DFT results

## Na2CdGeS4 (#82)
LDA results
volume per atom: 23 Å³/atom

## Gd3Sc3TeO12 (R3)
SOGGA11 results
remark: doubtful: it relaxed to a cell whose proportions differ from the given one's by over 8%
ΔH_f: -2.6 eV per atom

## Ir2AuZn3 (P4/mmm)
HSEsol results
calculated bandgap: 0.0 eV

## Hf2ZrTe3S2Se (#8)
r²SCAN+D3(BJ)-ATM results
ΔH_f: -1.4 eV per atom